DFT results

* Fe7Ga (space group I4/mmm), on the lattice of Fe7Sn: GGA-PBEsol electronic density of states near the Fermi level (within about 0.2 eV) 0.756 states/eV per atom, spin polarization near the Fermi level -16.46 %, maximum local spin moment 2.388 Bohr magnetons
* Ga3AlN2As2 (space group Pm), -1% biaxial strain in the (001) plane: HSE06 electronic density of states near the Fermi level (within about 0.2 eV) 0.012 states/eV per atom
* Ag2CuAl4 (space group R3m): LAK (remark: doubtful) electronic density of states near the Fermi level (within about 0.2 eV) 0.253 states/eV per atom
* MnAu2Ag6 (space group P-1): r²SCAN electronic density of states near the Fermi level (within about 0.2 eV) 0.303 states/eV per atom, spin polarization near the Fermi level -13.55 %, maximum local spin moment 4.135 Bohr magnetons
* UCr2 (space group Imma): r²SCAN electronic density of states near the Fermi level (within about 0.2 eV) 1.491 states/eV per atom
* Hf3Zr3RuBi2 (space group P-62m): AM05 electronic density of states near the Fermi level (within about 0.2 eV) 0.935 states/eV per atom
* Ti5Mo3 (space group P4/mmm): GGA-PBEsol electronic density of states near the Fermi level (within about 0.2 eV) 1.591 states/eV per atom
* MgLaAgSi2 (space group I-4m2): TPSS electronic density of states near the Fermi level (within about 0.2 eV) 0.493 states/eV per atom
* Ce2O2Cl5 (space group Cmmm), -2.25% biaxial strain in the (010) plane: HSE03 electronic density of states near the Fermi level (within about 0.2 eV) 0.429 states/eV per atom
* Cu4In2Sn (space group R-3m), at 12 GPa: TASK electronic density of states near the Fermi level (within about 0.2 eV) 0.298 states/eV per atom
* Ta3B2 (space group P4/mbm), -1.5% biaxial strain in the (110) plane: GGA-PBEsol electronic density of states near the Fermi level (within about 0.2 eV) 0.266 states/eV per atom, strain-induced change in total energy 9.977 meV/atom, mean in-plane normal stress in the tension-positive convention -8.787 GPa
* Y2Al3Si2 (space group C2/m), -2.4% biaxial strain in the (100) plane: HISS electronic density of states near the Fermi level (within about 0.2 eV) 0.240 states/eV per atom
* SrCa2Sn4 (space group Immm): r²SCAN electronic density of states near the Fermi level (within about 0.2 eV) 0.397 states/eV per atom, arithmetic mean of the Voigt and Reuss shear moduli 16.11 GPa, E_VRH 42.33 GPa, isotropic Poisson ratio (VRH) 0.313, longitudinal wave speed cL in a polycrystal 3.508 km/s, polycrystalline transverse sound velocity 1.829 km/s
* Zr3Pd (space group Pm-3n): TM electronic density of states near the Fermi level (within about 0.2 eV) 1.229 states/eV per atom
* Ba3NdZn4 (space group P4/mmm): GGA-PBEsol electronic density of states near the Fermi level (within about 0.2 eV) 1.319 states/eV per atom, spin polarization near the Fermi level 43.39 %, maximum local spin moment 3.199 Bohr magnetons
* TaNb2W3Al2 (space group C2), on the lattice of TaMo2W3Al2: r²SCAN+rVV10 electronic density of states near the Fermi level (within about 0.2 eV) 0.901 states/eV per atom